Simulation summary

[rev-vdW-DF2] GaN(0001) with 0.75 ML OH and 0.25 ML H2O on the top-layer Ga atoms, band of the Ga-O stretch of OH bonded to Ga (mixed with the torsion of OH bonded to Ga; 10 modes per cell), 1.0 nm² cell (remark: the slab has an unscreened polarization field): mean bond distance of the stretching bonds = 1.865 Å
[DFT (PBEsol)] hydroxylated α-cristobalite SiO2(101) (single silanols, 4.9 OH/nm²), band of the Si-O stretch of O bonded to Hf and Si (mixed with the Hf-O stretch of O bonded to Hf and Si; one mode per cell) at the reacting site before the step Hf-O-H* + Hf(NMe2)4 → Hf-O-Hf(NMe2)3* + HNMe2 (earlier: HfCl4 binds at O-H and loses Cl as HCl, then H2O replaces the grafted group's Cl with OH, releasing HCl (three times)), 1.6 nm² cell: mean bond distance of the stretching bonds = 1.619 Å
[r2SCAN+rVV10] β-Si3N4(0001) with 6.0 NH2/nm² and 6.0 NH/nm², band of the antisymmetric N-H stretch of weakly hydrogen-bonded NH2 bonded to Si (2 modes per cell) at the reacting site after the step N-H* + HfBr4 → N-HfBr3* + HBr, 1.5 nm² cell (remark: the product may have lower forms): mean bond distance of the stretching bonds = 1.012 Å, bond-parallel Cartesian force constant k∥ between the two bonded atoms = 41.5 eV/Å², hydrogen-to-bromine distance in the hydrogen bond = 2.73 Å
[rev-vdW-DF2] Ru(0001), with a quarter layer of O in hcp hollows (2×2), band of the symmetric C-H stretch of CH3 bonded to Pt (3 modes per cell) at the reacting site after the step Pt(MeCp)Me3 → C9H15Pt* + H* (Pt(MeCp)Me3 dissociates at a C-H bond of the ring's methyl), 1.0 nm² cell (remark: the product may have lower forms): mean bond distance of the stretching bonds = 1.101 Å
[rev-vdW-DF2] a-InGaZnO4 (6.9 OH/nm²), band of the Ti-O stretch of OH bonded to Ga and Ti (mixed with the Ga-O stretch of O bonded to Ga and Ti; one mode per cell) at the reacting site after the step O-H* + TiCl4 → O-TiCl3* + HCl, 1.2 nm² cell (remark: one small patch, and a learned potential made the glass; the product may have lower forms): mean bond distance of the stretching bonds = 2.044 Å
[r2SCAN+rVV10] bare Mo(110), band of the C-H stretch of CH2 bonded to C and three Mo (the higher in wavenumber of 2 such; one mode per cell) at the reacting site after the step Et* → CH2=CH2* + H* (earlier: Et is adsorbed alone), 1.1 nm² cell (remark: the product may have lower forms): mean bond distance of the stretching bonds = 1.098 Å, bond-parallel Cartesian force constant k∥ between the two bonded atoms = 29.2 eV/Å²
[r2SCAN+rVV10] H-passivated Si(100)-2×1 surface made up of H–Si–Si–H dimers, band of the symmetric N-C stretch of CH2 bonded to C and N (mixed with the C-C stretch of CH3 bonded to C; rock of CH3 bonded to C; the higher in wavenumber of 2 such; one mode per cell) at the reacting site after the step Si-H* + Hf(NEt2)4 → Si-Hf(NEt2)3* + HNEt2, 1.2 nm² cell (remark: the product may have lower forms): mean bond distance of the stretching bonds = 1.461 Å, bond-parallel Cartesian force constant k∥ between the two bonded atoms = 17.7 eV/Å², relative weight of the specified vibration in the band = 26 %
[rev-vdW-DF2] (0001)-oriented α-Al2O3 with a hydroxylated surface (15.3 bridging OH sites/nm²), band of the antisymmetric C-H stretch of CH3 bonded to Si (the higher in wavenumber of 2 such; 2 modes per cell) at the reacting site after the step O-H* + O-SiMe2(NMe2)* → (O)2SiMe2* + HNMe2 (earlier: SiMe2(NMe2)2 binds at O-H and loses NMe2 as HNMe2), 1.4 nm² cell (remark: the product may have lower forms): mean bond distance of the stretching bonds = 1.098 Å